DFT results

Formula; System; Method; Remark; Minimum Ta–Ta bond length [Å]; d_max(Ta–Ta) [Å]; Ta(surface)-Cl(adsorbate) bond distance [Å]; Ta(surface)-Hf(adsorbate) bond distance [Å]
bare Ta(110); "surface Ta atom (bonded to 10 Ta, and to Cl and Hf of the adsorbate; 0.1 Å above the adsorbate-free surface's top heavy atom) beside the adsorbed product of the step HfCl4 → HfCl3* + Cl*, coverage 0.81 per nm²"; r2SCAN+rVV10; the product may have lower forms; 2.80; 3.30; 2.75; 3.03